Calculated properties

crystal, space group, case, functional, remark, nuclear quadrupole coupling constant of ¹⁷O [MHz], local spin population from Voronoi analysis [electrons]
monoclinic HfO2, P21/c, "Be on Hf's site, charge -1, spin 1/2, about C1 symmetry, nucleus: O with 3 Hf at 2.09 to 2.18 Å and 1 O at 2.19 Å, 2.19 Å from the atom with the most spin", r2SCAN on HSE06 geometries, this charge is never the stable one, -5.35, 0.309
monoclinic zirconia, -, "O–Ti complex (O(i)–Ti(Zr)), charge +1, spin 1/2, about C1 symmetry, nucleus: O with 3 Zr at 2.06 to 2.14 Å and 1 O at 2.27 Å, 2.27 Å from the atom with the most spin", r2SCAN on HSE06 geometries, -, -1.49, 0.145
sapphire (alumina), -, "La–Ca complex (La(Al)–Ca(Al)), charge 0, spin 1/2, about C1 symmetry, nucleus: O with 4 Al at 1.85 to 1.99 Å, 2.58 Å from the atom with the most spin", r2SCAN on HSE06 geometries, -, 2.24, 0.026